Calculated properties

* N vacancy with added OH near the interface of Al2O3 on GaN(0001), 1.5 Å deep in GaN, interface 1, Ga-face (0001) GaN/Al2O3: HSE06 hybrid DFT (remark: one site in one model; shallow levels aren't counted; the passivant doesn't stay bonded at the defect) charge state with minimum formation energy at the GaN VBM 2 e, equilibrium charge state with EF at the conduction band edge of GaN 0.00 e
* amorphous In-Ga-Zn-O (In:Ga:Zn = 2:1:3), Ga atom (bonded to 4 O; 3.46 Å from the defect) at interstitial H (charge -1; as a hydroxyl; nearest metals Zn at 2.3 Å, Zn at 2.3 Å, Zn at 2.5 Å, Zn at 2.6 Å and Zn at 2.8 Å): LAK on r2SCAN geometries (remark: such values missed their lab check; a learned potential made the glass; metals trap two of the electrons, and in HSE06 such forms are almost never as stable as charge +1; includes a lasting rearrangement of the glass) quadrupole interaction constant C_Q of the ⁷¹Ga nucleus 7.4 MHz
* gas-phase ligand exchange Rh(acac)(cod) + SiCl4 → Rh(cod)Cl + SiCl3OC(CH3)(CHC(CH3)(O)), acac: acetylacetonate, cod: 1,5-cyclooctadiene: PW6B95-D3(BJ)//ωB97X-D3(BJ) (remark: not checked against measurements) enthalpy change from reactants to products at 298 K 62.2 kJ mol⁻¹
* reaction HCOOH* → HCO* + OH* on Ru(10-15) precovered with 1.2 dmpd per nm², 1.69 nm² cell, dmpd: 2,4-dimethylpentadienyl: optB88-vdW//rev-vdW-DF2 (remark: the same calculation in rev-vdW-DF2 missed its lab check on clean surfaces' barriers; any barrier to entering the layer is left out) Ea,app (from the gas-phase reactant) -0.93 eV
* second transition state in the aqueous cleavage of the B-O bond of B(OH)2-OSi(OH)3 (a cluster model of borosilicate glass) by H3PO4, no further explicit waters, etchant at 1 mol/L, associative path; at this point: B-O breaks: ωB97M-V/SMD//B3LYP-D4 Wiberg bond index of the B–O bond to the leaving group 0.38, IAO partial charge of the central B 0.92 e, partial charge on the leaving oxygen from intrinsic atomic orbital analysis -0.78 e
* gaseous AlH(NEt2), name: (diethylamido)hydridoaluminium: binary-encounter-Bethe (BEB) theory on G0W0 levels//ωB97X-D3(BJ) (remark: not checked against measurements) peak position of the electron-impact ionization cross section 68 eV
* H interstitial near the a-SiO2/β-Ga2O3(010) interface, 0.0 Å into the β-Ga2O3 from interface 2, bonded to 1 O at charge +1, bonded to 1 Ga at charge -1, Fermi level at the VBM of β-Ga2O3, against H2 molecules: HISS (remark: one site in one model; the H stays a proton, with its electrons on the stack's own atoms; not checked against measurements) E_form(q = 0) -0.58 eV
* amorphous oxide of In and Zn in the atomic ratio 1:2, O atom (bonded to 1 In and 3 Zn; 2.73 Å from the defect) at interstitial H (charge -1; as H on metal; nearest metals Zn at 1.9 Å, In at 1.9 Å, Zn at 1.9 Å, Zn at 3.2 Å and Zn at 3.2 Å): r2SCAN meta-GGA (remark: not checked against measurements; a learned potential made the glass; usually not the lowest form at this charge; includes a lasting rearrangement of the glass; without the cell's charged background, about 0.2 eV higher per unit of positive charge; with the core hole its sign may differ) initial-state O 1s core-level binding energy shift relative to the O average in the defect-free film -0.09 eV, defect-induced initial-state shift in the O 1s binding energy of the same atom 0.09 eV
* Hf(NEtMe)4 adsorbed on fluorinated bixbyite Y2O3(111), with 3.1 bridging F per nm², coverage 0.52 per nm², intact: RPBE-D3//r2SCAN+rVV10 (remark: not checked against measurements) adsorption energy E_ads (negative = exothermic) -1.65 eV
* the reaction CH3CHCH3* → CH3CHCH2* + H* on Al/Cu-terminated θ-CuAl2(101): rev-vdW-DF2 (remark: not checked against measurements) ΔEr (each adsorbed species calculated separately) 0.65 eV
* elementary step CCCH2O* + * → CH2CC* + O* on Ir(100): harmonic transition-state theory on RPBE//rev-vdW-DF2 200 °C forward rate constant, log10(k/s⁻¹) 6.0, 300 °C forward rate constant, log10(k/s⁻¹) 7.4, 400 °C forward rate constant, log10(k/s⁻¹) 8.3, lg(k_rev/s⁻¹) at 300 °C, site-normalised, unit coverages 2.0
* bare Ta(110), C atom (in C3H9Si; bonded to 3 H and Si, and to Ta of the surface; one of 2 alike) of reacted SiHMe3 (split into C3H9Si (on Ta) and H (on Ta)), coverage 0.81 per nm²: r2SCAN ΔSCF on r2SCAN+rVV10 geometries (remark: not checked against measurements; other products may be lower) core-level C 1s binding-energy shift (relative to C bonded to 3 H and Si in gaseous SiHMe3, after adding the adsorbate-free surface's work function) -1.14 eV, initial-state part of the C 1s shift (relative to C bonded to 3 H and Si in gaseous SiHMe3, after adding the adsorbate-free surface's work function) 1.84 eV, final-state (screening) part of the C 1s shift (relative to C bonded to 3 H and Si in gaseous SiHMe3, after adding the adsorbate-free surface's work function) -2.98 eV
* Aurivillius-phase Ta2Bi2SrO9 (space group Cmc21, #36), Ce-on-Sr substitution (CeSr): r2SCAN meta-GGA r_min(Ce–O), charge state q = +2 2.23 Å, Ce dopant offset from the lattice site at q = +2 0.12 Å, r_min(Ce–O), charge state q = +1 2.40 Å, Ce dopant offset from the lattice site at q = +1 0.04 Å
* gas-phase dissociative ionization e⁻ + Zr(OMe)4(OMe2) → Zr(OMe)4 + Me2O⁺ + 2 e⁻: PBE0-D3(BJ)//ωB97X-D3(BJ) (remark: not checked against measurements) 0 K thermochemical threshold energy 9.96 eV
* selenium-doped GaAlAs2 (P-4m2) with [Se_As] = 1.4×10²¹ cm⁻³ (6.25% of that sublattice), ordered alloy, periodically repeated neutral dopants, lattice constants fixed at the undoped r2SCAN values, no SOC: TASK on r2SCAN geometries (remark: not checked against measurements) ΔEV on doping (host-core aligned) -0.132 eV, retained spectral weight at the valence band maximum (VBM) 97 %, VBM weight on Se 2.8 %, host-core-aligned shift of the conduction band minimum (CBM) with doping -0.133 eV, unfolded weight at the conduction band edge Ec 98 %, percentage contribution of selenium to the conduction band minimum (CBM) 2.8 %
* a bilayer of GaSe-type GaInS2 (S-Ga-In-S from the bottom) in AbbA BaaB stacking, sites lettered from the bottom, anions in capitals: rev-vdW-DF2 with spin-orbit coupling (remark: not checked against measurements) valence-band maximum (VBM) energy referenced to the upper vacuum level, at a fraction 0.21 of the path from Γ to K -6.553 eV, layer 1 character of the valence-band maximum (bottom layer = 1) 28 %, layer 2 character of the valence-band maximum (bottom layer = 1) 72 %, energy of the conduction band bottom at the zone centre with the top-side vacuum level set to zero -5.216 eV, layer-projected weight of the conduction band minimum (CBM) on layer 1 from the bottom 76 %, layer-projected weight of the conduction band minimum (CBM) on layer 2 from the bottom 24 %
* amorphous In-Zn oxide (In:Zn = 2:1), O atom (bonded to 3 In and 2 Zn; 2.79 Å from the defect) at an O vacancy (charge +2; the missing O was bonded to 3 In; nearest metals In at 1.9 Å, In at 2.2 Å, In at 2.5 Å, In at 3.0 Å and In at 3.2 Å): LAK on r2SCAN geometries (remark: such values missed their lab check; a learned potential made the glass) nuclear quadrupole coupling constant C_Q of ¹⁷O -2.05 MHz
* monoclinic ZrO2 (space group P21/c, #14), Hf interstitial migration, path: the lowest for long-range travel along one line, charge +2: r2SCAN meta-GGA (remark: a rival form or path lies close; not checked against measurements) lowest eigenvalue of the saddle-point elastic dipole tensor relative to the orientation-averaged ground state (positive for lattice expansion) 1.1 eV, intermediate principal component of the activation elastic dipole, saddle point minus orientation-averaged ground state (positive if it expands the crystal) 12.6 eV, ΔP_max, largest principal elastic dipole of the transition state after subtracting the orientation-averaged ground-state dipole (positive for dilatation of the crystal) 15.0 eV
* SiO2/4H-SiC(1-100) interface, C atom (bonded to 4 Si at 1.84 to 1.89 Å; 1.9 Å from the defect's centre; 0.3 Å into the 4H-SiC from the interface) at a Si dangling bond (backed by three C) (charge 0; spin moment 1 μB; 0.3 Å into the 4H-SiC from the interface) in a stack: HSE06 hybrid DFT (remark: one small model of the interface) net charge on C from ground-state IAO population analysis -1.11 e
* Zn diffusion along the coincidence interface of Cu(111) with bcc Ta(110), 14:10 surface cells in registry, relative rotation 10.2°, tantalum strained by 3.1% and -2.7%: RPBE (remark: the same calculation in r2SCAN missed its lab check; an idealized interface) diffusion barrier of the Zn_CuV_Cu pair along [-101] 0.97 eV, diffusion barrier of the Zn_CuV_Cu pair along [1-21] 0.97 eV
* wurtzite AlN (space group P63mc, #186), Na-on-Al substitution (NaAl), overall spin moment 1 μB when the defect charge is -1, 0 μB when it is -2: r2SCAN + one-dimensional multiphonon theory with HSE06 coupling (remark: from an extrapolated curve; other routes probably dominate; such values missed their lab check badly, and real capture can be far faster) hole-capture cross section of the -2 charge state at 300 K, direct multiphonon process 5e-19 cm²
* BN (space group F-43m), B on N's site, net spin 1 μB at charge +1 and 2 μB at charge 0: HISS (remark: the spin is unsure) ΔQ in the one-dimensional configuration coordinate diagram (+1/0) 1.02 amu^½ Å, largest shift in atomic position between the relaxed +1 and 0 charge states 0.22 Å
* ZrHfO4 (space group Pc, #7), vacancy–Ta complex (VZr–TaHf), atomically ordered alloy, global-minimum geometry for each charge state q: DD-r2SCAN (remark: not checked against measurements) minimum principal component of the elastic dipole tensor, charge state -1, Fermi level at the valence band maximum (positive for expansion) -7.1 eV, elastic dipole P_mid (intermediate eigenvalue, positive for outward expansion of the crystal), charge -1, EF = VBM -0.5 eV, largest principal elastic dipole component, q = -1, Fermi level referenced to and set at the VBM (positive sign for lattice dilation) 11.9 eV
* AlGa7As8 (space group F-43m, #216), Li-on-Ga substitution (LiGa), ordered alloy, 24g site with 4-fold As coordination, mean distance 2.46 Å, atoms exchanged with the pure elemental phases: r2SCAN with HSE06 band edges (remark: not checked against measurements) formation energy (EF = Eg/2) 0.75 eV, energetically most favorable charge state, Fermi level halfway between VBM and CBM -2 e
* bare tetragonal SrTiO3(001), SrO-ended, ordered monolayer of the phosphonic acid C18H39O3P (R-PO(OH)2 → RPO3H* + H*, R = octadecyl, H* on a surface anion), 4.95 molecules per nm², 3 per cell: optB88-vdW on rev-vdW-DF2 geometries (remark: this kind of calculation missed its lab check; such changes were mostly too negative) work function change upon coating (vacuum level shift, no band bending) 1.86 eV
* gaseous MnCp(CO)(PF3)⁺, quartet, cation of: carbonyl(cyclopentadienyl)(trifluorophosphine)manganese: ωB97X-D3(BJ) (remark: a ground state's spin is unsure) sum of Hirshfeld spin populations on C and O of the carbonyl ligand 0.04, Hirshfeld spin population on the trifluorophosphine ligand 0.04
* product complex of the gas-phase ligand exchange Ti(CH3CH(CH3)O)4 + Al(CH3)3 → Ti(CH3CH(CH3)O)3(CH3) + Al(CH3CH(CH3)O)(CH3)2, 2S+1 = 1: ωB97M-V//ωB97X-D3(BJ) (remark: not checked against measurements) ΔH_298 with respect to the isolated reactants -176.9 kJ mol⁻¹
* alpha-Al2O3, Ir-on-Al substitution (IrAl), charge +2, spin 1, about C1 symmetry, nucleus: O with 3 Al at 1.93 to 2.11 Å and 1 Ir at 1.94 Å, 1.94 Å from the atom with the most spin: PBEsol on HSE06 geometries ¹⁷O isotropic hyperfine coupling constant -1.81 MHz, anisotropic part b of the ¹⁷O hyperfine interaction (A∥ = a_iso + 2b) 4.74 MHz, ¹⁷O nuclear quadrupole coupling e²Qq/h -3.68 MHz, Voronoi spin population of the atom 0.114 electrons
* gas-phase ligand exchange PtH2(MeCp)(CH3) + BH3 → PtH3(MeCp) + BH2CH3: transition-state theory with Eckart tunneling on r2SCAN-D4//ωB97X-D3(BJ) (remark: not checked against measurements) log10 of the high-pressure-limit rate constant (cm³ molecule⁻¹ s⁻¹) at 100 °C -19.8, log10 of the high-pressure-limit rate constant (cm³ molecule⁻¹ s⁻¹) at 200 °C -18.4, log10 of the high-pressure-limit rate constant (cm³ molecule⁻¹ s⁻¹) at 300 °C -17.5, log10 of the high-pressure-limit rate constant (cm³ molecule⁻¹ s⁻¹) at 400 °C -16.8
* reaction Al(CH3)3* → Al(CH3)2* + CH3* on Al/Co-terminated CoAl(110) precovered with 6.6 Cl per nm², cell cross-section 0.91 nm^2: harmonic transition-state theory on rev-vdW-DF2 (remark: this method missed its lab check on clean surfaces' barriers; the saddle has no imaginary mode on a rigid slab; the layer rearranges into a higher form than its reference, and a lower one may exist; DFT didn't follow the whole path) 200 °C forward rate constant, log10(k/s⁻¹) 7.4, 300 °C forward rate constant, log10(k/s⁻¹) 7.9, 400 °C forward rate constant, log10(k/s⁻¹) 8.2, lg(k_rev/s⁻¹) at 300 °C, site-normalised, unit coverages 4.6
* amorphous HfO2 with 6.7 OH/nm², band of the bend of OH bonded to two Hf (the highest in wavenumber of 5 such; one mode per cell) at the reacting site before the step O-H* + MoO2Cl2 → O-MoO2Cl* + HCl, supercell cross-section 1.2 nm²: r2SCAN+rVV10 (remark: not checked against measurements; one small patch, and a learned potential made the glass) IIR per cell (E ⊥ surface) 13 km/mol
* α-Ge, P–In complex (PGe–InGe), at the measured lattice, charge 0, atom: Ge with 1 P at 2.39 Å and 3 Ge at 2.45 to 2.47 Å, 2.4 Å from the defect: r2SCAN ΔSCF (remark: such values missed their lab check; one k-point can split like atoms by about 0.3 eV) change in germanium 2p binding energy from its perfect-crystal value 0.38 eV, initial-state component of the germanium 2p XPS chemical shift, referenced to the defect-free host 0.34 eV, final-state contribution to the Ge 2p core-level shift relative to the perfect crystal 0.04 eV